1. rhombohedral CGa₄Cl₆O (#160): rVV10 volume per atom 25 Å³ per atom
2. monoclinic Fe₄Mo₃NbTi₄ (#10), P = 8 GPa: DFT (PBEsol) volume per atom 14 Å³ per atom
3. orthorhombic ZrHfO₄ (#65): r2SCAN meta-GGA volume per atom 13 Å³ per atom
4. monoclinic Cu₂GeTe₃ (#9): r2SCAN meta-GGA volume per atom 27 Å³ per atom
5. VAs2 (I4/mmm): PET-OMat-S (machine-learned potential) volume per atom 16 Å³ per atom
6. hexagonal FeHfGe (#194): MACE-MPA-0 (machine-learned potential) volume per atom 16 Å³ per atom
7. orthorhombic Cu₂Cd₃O₅ (#71): SevenNet-l3i5 (machine-learned potential) volume per atom 12 Å³ per atom
8. tetragonal Zn₅S₄Te (#82): DFT-LDA volume per atom 20 Å³ per atom